Calculated properties

Task: estimate the r²SCAN+rVV10 result for NbPdSe$_{5}$ [Cmcm, No. 63].
Answer: ε′(633 nm) 2.5 and imaginary part of the dielectric constant at a wavelength of 633 nm 14

Q: What does r²SCAN give for VMnFe2 [F-43m]?
A: The ε′(633 nm) is 6.1 and the imaginary part of the dielectric constant at a wavelength of 633 nm is 29.

Q: What does r²SCAN give for Ni2PdS4 [Fd-3m]?
A: The ε′(633 nm) is -5.9 and the imaginary part of the dielectric constant at a wavelength of 633 nm is 19.

Q: What does r²SCAN give for Ag$_{2}$ZnGa$_{3}$ [C2/m, No. 12]?
A: The ε′(633 nm) is -29 and the imaginary part of the dielectric constant at a wavelength of 633 nm is 20.

Q: What does r²SCAN give for MgZrMo [P4/nmm]?
A: The ε′(633 nm) is 0.90 and the imaginary part of the dielectric constant at a wavelength of 633 nm is 23.

Q: What does r²SCAN give for La2Rh4SnP3 [P-4m2]?
A: The ε′(633 nm) is 2.3 and the imaginary part of the dielectric constant at a wavelength of 633 nm is 16.

Task: estimate the r²SCAN+rVV10 result for La$_{2}$Ge$_{2}$Se [R$\bar{3}$m, No. 166].
Answer: ε′(633 nm) -7.6 and imaginary part of the dielectric constant at a wavelength of 633 nm 14

Q: What does r²SCAN give for Y3Pt2Ag [Cmmm]?
A: The ε′(633 nm) is -3.6 and the imaginary part of the dielectric constant at a wavelength of 633 nm is 8.8.

Task: estimate the r²SCAN result for Sc$_{3}$Ir$_{3}$Ge$_{2}$B [P$\bar{6}$2m, No. 189].
Answer: ε′(633 nm) 9.4 and imaginary part of the dielectric constant at a wavelength of 633 nm 15

Q: What does r²SCAN give for Y$_{4}$Pd$_{2}$Zn$_{5}$ [P2/m, No. 10]?
A: The ε′(633 nm) is -8.3 and the imaginary part of the dielectric constant at a wavelength of 633 nm is 14.

Q: What does r²SCAN give for Ca$_{5}$Ge$_{3}$ [I4/mcm, No. 140]?
A: The ε′(633 nm) is 15 and the imaginary part of the dielectric constant at a wavelength of 633 nm is 9.7.

Task: estimate the r²SCAN result for LaBN [Cmcm].
Answer: ε′(633 nm) 3.4 and imaginary part of the dielectric constant at a wavelength of 633 nm 5.8

Task: estimate the r²SCAN result for Fe$_{2}$Co$_{3}$ [R$\bar{3}$m, No. 166].
Answer: ε′(633 nm) -1.8 and imaginary part of the dielectric constant at a wavelength of 633 nm 14

Q: What does r²SCAN give for rhombohedral ZnPd6Ca2B [R-3m]?
A: The ε′(633 nm) is -3.0 and the imaginary part of the dielectric constant at a wavelength of 633 nm is 28.

Task: estimate the r²SCAN result for NiCu$_{5}$Al$_{6}$ [Cmmm, No. 65].
Answer: ε′(633 nm) -12 and imaginary part of the dielectric constant at a wavelength of 633 nm 35

Task: estimate the r²SCAN result for La$_{5}$CO$_{4}$ [Immm, No. 71].
Answer: ε′(633 nm) -2.2 and imaginary part of the dielectric constant at a wavelength of 633 nm 3.7

Task: estimate the r²SCAN result for TaW$_{8}$Mo$_{3}$ [C2/m, No. 12].
Answer: ε′(633 nm) 0.52 and imaginary part of the dielectric constant at a wavelength of 633 nm 28

Task: estimate the r²SCAN result for Nb$_{6}$VRh [Pm$\bar{3}$, No. 200].
Answer: ε′(633 nm) -9.2 and imaginary part of the dielectric constant at a wavelength of 633 nm 37

Q: What does r²SCAN give for CaPd$_{3}$Sn$_{2}$ [P6/mmm, No. 191]?
A: The ε′(633 nm) is -7.4 and the imaginary part of the dielectric constant at a wavelength of 633 nm is 12.

Task: estimate the r²SCAN result for Ti$_{6}$Ir$_{2}$In [C2/m, No. 12].
Answer: ε′(633 nm) 1.8 and imaginary part of the dielectric constant at a wavelength of 633 nm 26

Task: estimate the r²SCAN+rVV10 result for Ca$_{2}$ScHfBi$_{4}$ [P2/m, No. 10].
Answer: ε′(633 nm) 1.8 and imaginary part of the dielectric constant at a wavelength of 633 nm 10

Q: What does r²SCAN give for ZrVIr [Amm2, No. 38]?
A: The ε′(633 nm) is 0.32 and the imaginary part of the dielectric constant at a wavelength of 633 nm is 29.

Task: estimate the r²SCAN result for Sc$_{2}$Zr$_{3}$TaN$_{6}$ [C2/m, No. 12].
Answer: ε′(633 nm) -12 and imaginary part of the dielectric constant at a wavelength of 633 nm 2.4

Q: What does r²SCAN give for HfGeSe [P4/nmm]?
A: The ε′(633 nm) is 10 and the imaginary part of the dielectric constant at a wavelength of 633 nm is 10.